Simulation summary

r2SCAN+rVV10 gives Mg$_{2}$CdN$_{2}$ in C2/m a calculated band gap E$_{g}$ of 0.59 eV.
HSE06 gives L12 TaIr$_{3}$ (at a pressure of 8 GPa) a wavenumber of the lowest-lying optical phonon at the Brillouin zone centre (negative if imaginary) of 137.2 cm^-1.
PBEsol gives CuAu-ordered GaAlN$_{2}$ (at a pressure of 12 GPa) (remark: doubtful) an electron effective mass m* of 0.31 m_e.
HSE06 gives HfRu$_{2}$Ti in P4/mmm an electronic density of states near the Fermi level (within about 0.2 eV) of 0.155 states/eV per atom.
r2SCAN predicts that Be$_{2}$Ti in P6/mmm has an in-plane ρ$_{0}$ × λ (⊥ c) of 9.662 10⁻¹⁶ Ω m² and a product of resistivity and electron mean free path along the c direction of 7.522 10⁻¹⁶ Ω m².
MACE-MPA-0 (machine-learned potential) gives Li$_{7}$AgO$_{4}$ in P$\bar{4}$3m a volume of 9.7 Å3/atom.
HSE06 predicts that MgHg$_{2}$S$_{3}$ in Cc (+1.2% uniaxial deformation along [010]) has a calculated lowest direct bandgap of 1.580 eV, a strain energy of 0.588 meV/atom and an applied uniaxial stress (σ > 0 for tension) of 0.636 GPa.
CHGNet 0.3.0 (machine-learned potential) predicts that PbSnS2 in R-3m (+1.5% biaxial strain in the (0001) plane) has a volume of 26.1 Å3/atom.
WC gives VNi in Cmmm (at the lattice parameters of VRh) an electronic density of states near the Fermi level (within about 0.2 eV) of 1.644 states/eV per atom and a mean magnitude of the group velocity on the Fermi surface of 1.772 10⁵ m/s.
HSE06 predicts that Al2GaB2P5 in Cm (remark: without LO-TO splitting) has an ω$_{max}$(Γ) of 708 cm^-1.
HSE06 gives Hf$_{4}$Ir$_{4}$BiSb$_{3}$ in P$\bar{4}$3m an electron effective mass m* of 0.18 m_e.
r2SCAN+D3(BJ)-ATM gives LuTaO$_{4}$ in C2/c (at the lattice parameters of LaTaO$_{4}$) a calculated lowest direct bandgap of 4.611 eV.
PET-MAD-S 1.6+D3(BJ) (machine-learned potential) predicts that GaBNP in Pmc21 (-3.6% uniaxial strain along [100]) has a strain energy of 14.34 meV/atom and an applied uniaxial stress (σ > 0 for tension) of -11.14 GPa.
PBEsol+DMFT predicts that YNi2Ga2C in P4/mmm has a long-time d-shell moment in the paramagnet (maximum over sites) of 0.032 Bohr magnetons, a largest equal-time local magnetic moment of any d shell of 1.027 Bohr magnetons and a mass enhancement m*/m of 1.081.
PET-OMat-S (machine-learned potential) gives Nb$_{2}$VAl$_{3}$ in C2/m a G$_{Hill}$ of 46.77 GPa, a polycrystalline Young's modulus (Hill) of 126.7 GPa, a highest zone-center phonon frequency of the computed cell of 324.8 cm^-1, a ν (Hill average) of 0.355, a polycrystalline longitudinal elastic wave velocity v$_{l}$ of 6.162 km/s and an isotropic aggregate V$_{S}$ of 2.925 km/s.
HSE06 predicts that TiMoVCrC$_{2}$ in P4mm has a second-order elastic constant C$_{33}$ of 513.4 GPa, a second-order elastic constant C$_{44}$ of 148.0 GPa, a ν (Hill average) of 0.238, a polycrystalline longitudinal elastic wave velocity v$_{l}$ of 8.615 km/s, an isotropic aggregate V$_{S}$ of 5.050 km/s and a Debye temperature from elastic constants of 751.3 K.
PET-OMat-S (machine-learned potential) predicts that CoNiZn$_{2}$ in P4/mmm has a volume of 11.9 Å3/atom.
WC gives Co$_{2}$CuAl in Fm$\bar{3}$m a net spin moment of 0.30 Bohr magnetons per atom.
r2SCAN+rVV10 gives Mg$_{6}$Zr$_{2}$NbPb$_{3}$ in C2/m an electronic density of states near the Fermi level (within about 0.4 eV) of 0.486 states/eV per atom.
PBEsol predicts that BaAgCuZn in R3m has a second-order elastic constant C$_{33}$ of 67.49 GPa, a second-order elastic constant C$_{44}$ of 11.45 GPa, an unscreened plasma energy averaged over polarisation directions of 5.049 eV, a bare in-plane plasma frequency ω$_{p}$,ab of 5.734 eV, a bare c-axis plasma frequency ω$_{p}$,c of 3.276 eV and a direction-averaged resistivity scaling figure of merit (ρ$_{0λ}$) of 13.52 10⁻¹⁶ Ω m².
N12 predicts that Be2HgZnTe4 in Pmm2 has a Debye temperature from elastic constants of 229.0 K.
BEEF-vdW predicts that Ti$_{4}$Fe in I4/m (under biaxial strain of -0.8% in the (001) plane) has a volume of 15.2 Å3/atom.
PBEsol predicts that Zn$_{6}$SeTe$_{5}$ in P3m1 has an E$_{f}$ of -0.43 eV/atom.
r2SCAN predicts that BaAs$_{2}$Sb in C2/m has a density ρ of 5.466 g cm⁻³, an average nearest-neighbour interatomic distance of 2.707 Å, a lattice parameter a of 12.59 Å, a b-axis length of 8.260 Å, a lattice parameter c of 5.186 Å and an angle β between the conventional lattice vectors a and c of 112.8 deg.
SevenNet-l3i5 (machine-learned potential) predicts that Co$_{2}$Al$_{3}$ in P$\bar{3}$m1 has a G$_{Hill}$ of 72.76 GPa, a polycrystalline Young's modulus (Hill) of 188.7 GPa, a second-order elastic constant C$_{11}$ of 247.1 GPa, a second-order elastic constant C$_{12}$ of 113.5 GPa, a second-order elastic constant C$_{13}$ of 97.96 GPa and a second-order elastic constant C$_{33}$ of 278.4 GPa.
mBEEF predicts that Ca$_{2}$ZnPtN in P4/mmm has an electronic density of states near the Fermi level (within about 0.2 eV) of 0.431 states/eV per atom.
rVV10+SOC predicts that TaTiCo$_{4}$Al$_{4}$ in Cmmm has an electronic density of states near the Fermi level (within about 0.4 eV) of 0.875 states/eV per atom, a largest local magnetic moment (spin contribution) of 1.368 Bohr magnetons and a maximum magnitude of the site-projected orbital moment of 0.049 Bohr magnetons.
r2SCAN predicts that Fr$_{2}$Na$_{3}$Br$_{2}$Cl$_{3}$ in Cm has a density ρ of 3.911 g cm⁻³, an average nearest-neighbour interatomic distance of 2.955 Å, a lattice parameter a of 15.69 Å, a b-axis length of 4.606 Å, a lattice parameter c of 11.13 Å and an angle β between the conventional lattice vectors a and c of 124.5 deg.
r2SCAN predicts that Si$_{3}$Ge$_{5}$ in R3m (remark: without LO-TO splitting) has an ω$_{max}$(Γ) of 479 cm^-1.
PBEsol gives Gd3ZrO in P-4m2 (-4.5% uniaxial strain along [001]) an electronic density of states near the Fermi level (within about 0.4 eV) of 1.044 states/eV per atom, a highest zone-center phonon frequency of the computed cell of 482.8 cm^-1, a largest local magnetic moment (spin contribution) of 6.963 Bohr magnetons, a strain energy of 13.05 meV/atom and an applied uniaxial stress (σ > 0 for tension) of -4.539 GPa.
HSE06 predicts that Ta2V3Ni in R-3m (remark: without LO-TO splitting) has an ω$_{max}$(Γ) of 359 cm^-1.
r2SCAN+D3(BJ) gives SrIn$_{2}$O$_{4}$ in Pnma (under biaxial strain of +1.6% in the (001) plane) a mean clamped-ion dielectric constant of 4.226 and a n$_{avg}$ (long-wavelength limit, mean over directions) of 2.056.